Computed values

## NiCo2Zr2 (#71), (001) biaxial strain, ε = +1.6%
r2SCAN results
volume: 15 Å³/atom